First-principles data

PBEsol predicts that BaLaAl2Si2 (P6/mmm) (2 + 2 superlattice) has a density of 4.252 g/cm3, an average distance from each atom to its closest neighbor of 2.802 angstrom, a cell parameter a of 4.351 angstrom, a unit cell dimension c of 18.41 angstrom, an average distance from Si to its 3 nearest neighbors of 2.512 angstrom and an average distance from Al to its 3 nearest neighbors of 2.512 angstrom.
PBE gives Cd2TeSe (P4/mmm) (1 + 1 superlattice) a density of 6.813 g/cm3, an average distance from each atom to its closest neighbor of 2.969 angstrom, a cell parameter a of 4.199 angstrom, a unit cell dimension c of 5.964 angstrom, an average distance from Te to its 6 nearest neighbors of 2.973 angstrom and an average distance from Se to its 6 nearest neighbors of 2.973 angstrom.
r²SCAN predicts that chalcopyrite AgInTe2 has a density of 5.818 g/cm3, an average distance from each atom to its closest neighbor of 2.803 angstrom, a cell parameter a of 6.520 angstrom, a unit cell dimension c of 12.84 angstrom and an average distance from In to its 4 nearest neighbors of 2.820 angstrom. As measured, it has a density of 6.05 g/cm³ (chalcopyrite, 298 K) and a = 6.42, c = 12.59 Å (chalcopyrite, 298 K).
PBE gives CrFeCN (P3m1) (2 + 2 superlattice) a density of 5.703 g/cm3, an average distance from each atom to its closest neighbor of 1.933 angstrom, a cell parameter a of 3.347 angstrom, a unit cell dimension c of 8.033 angstrom, an average distance from N to its 4 nearest neighbors of 1.952 angstrom and an average distance from C to its 4 nearest neighbors of 1.936 angstrom.
r²SCAN predicts that orthorhombic YTaGe2 (Pmc21, orthorhombic) has a density of 9.077 g/cm3, an average distance from each atom to its closest neighbor of 2.690 angstrom, a cell parameter a of 3.943 angstrom, a b-axis lattice constant of 5.412 angstrom, a unit cell dimension c of 7.116 angstrom and an average distance from Ge to its 2 nearest neighbors of 2.622 angstrom.
PBE+D3(BJ) gives trigonal WSeS (P3m1, trigonal) (3 + 3 superlattice) a density of 8.784 g/cm3, an average distance from each atom to its closest neighbor of 2.466 angstrom, a cell parameter a of 3.219 angstrom, a unit cell dimension c of 18.64 angstrom, an average distance from S to its 3 nearest neighbors of 2.418 angstrom and an average distance from Se to its 3 nearest neighbors of 2.527 angstrom.
PBEsol predicts that orthorhombic MgZnCd2Te4 (Pmm2, orthorhombic) (2 + 2 superlattice) has a density of 5.294 g/cm3, an average distance from each atom to its closest neighbor of 2.725 angstrom, a cell parameter a of 4.498 angstrom, a b-axis lattice constant of 18.08 angstrom, a unit cell dimension c of 6.364 angstrom and an average distance from Zn to its 4 nearest neighbors of 2.655 angstrom.
PBE gives MgZnSSe (Pm) (1 + 1 superlattice) a density of 3.573 g/cm3, an average distance from each atom to its closest neighbor of 2.423 angstrom, a cell parameter a of 6.599 angstrom, a b-axis lattice constant of 4.041 angstrom, a unit cell dimension c of 6.998 angstrom and a lattice angle β of the conventional cell of 90.05 deg.
PBE gives monoclinic Sc2In2AlGaN6 (Cm, monoclinic) (2 + 2 superlattice) a density of 5.023 g/cm3, an average distance from each atom to its closest neighbor of 2.006 angstrom, a cell parameter a of 5.944 angstrom, a b-axis lattice constant of 10.34 angstrom, a unit cell dimension c of 10.76 angstrom and a lattice angle β of the conventional cell of 90.17 deg.
PBE predicts that Ni2SeS (P-6m2) (3 + 3 superlattice) has a density of 6.557 g/cm3, an average distance from each atom to its closest neighbor of 2.437 angstrom, a cell parameter a of 3.567 angstrom, a unit cell dimension c of 15.75 angstrom, an average distance from S to its 6 nearest neighbors of 2.415 angstrom and an average distance from Se to its 6 nearest neighbors of 2.470 angstrom.
PBEsol predicts that Ti2TaVMo2 (Imm2) (1 + 1 superlattice) has a density of 8.991 g/cm3, an average distance from each atom to its closest neighbor of 2.687 angstrom, a cell parameter a of 5.029 angstrom, a b-axis lattice constant of 5.277 angstrom, a unit cell dimension c of 7.232 angstrom and an average distance from Ta to its 16 nearest neighbors of 3.047 angstrom.
PBEsol gives tetragonal Mg2ZnCdTe4 (P-4m2, tetragonal) (3 + 3 superlattice) a density of 4.748 g/cm3, an average distance from each atom to its closest neighbor of 2.738 angstrom, a cell parameter a of 4.493 angstrom, a unit cell dimension c of 38.30 angstrom, an average distance from Cd to its 4 nearest neighbors of 2.803 angstrom and an average distance from Zn to its 4 nearest neighbors of 2.668 angstrom.
PBEsol gives Sn2Pb2S2SeTe (Pm) (4 + 4 superlattice) a density of 6.845 g/cm3, an average distance from each atom to its closest neighbor of 2.805 angstrom, a cell parameter a of 4.352 angstrom, a b-axis lattice constant of 4.208 angstrom, a unit cell dimension c of 24.45 angstrom and a lattice angle β of the conventional cell of 92.10 deg.
PBEsol predicts that monoclinic MgCdHg2Te4 (Pc, monoclinic) (2 + 2 superlattice) has a density of 6.337 g/cm3, an average distance from each atom to its closest neighbor of 2.805 angstrom, a cell parameter a of 7.510 angstrom, a b-axis lattice constant of 9.191 angstrom, a unit cell dimension c of 7.959 angstrom and a lattice angle β of the conventional cell of 90.00 deg.
PBE predicts that tetragonal TmFe2Si2 (I4/mmm, tetragonal) has a density of 7.499 g/cm3, an average distance from each atom to its closest neighbor of 2.432 angstrom, a cell parameter a of 3.913 angstrom, a unit cell dimension c of 9.742 angstrom and an average distance from Si to its 5 nearest neighbors of 2.330 angstrom.
PBE gives rhombohedral Bi2ScFeO6 (R3, rhombohedral) (2 + 2 superlattice) a density of 7.496 g/cm3, an average distance from each atom to its closest neighbor of 2.071 angstrom, a cell parameter a of 5.718 angstrom, a unit cell dimension c of 28.86 angstrom, an average distance from Fe to its 6 nearest neighbors of 2.102 angstrom and an average distance from Sc to its 6 nearest neighbors of 2.131 angstrom.